DFT results

Compound, System, Theory, Remark, Quadrupole coupling constant C_Q of ¹¹⁵In [MHz]
amorphous InGaZnO4 cooled from the melt at 270 K/ps, "In atom (bonded to 6 O at 2.09 to 2.38 Å), defect-free, quenched sample 6", r2SCAN with semicore states, "such values missed their lab check, which had only other elements; a learned potential made the glass", 206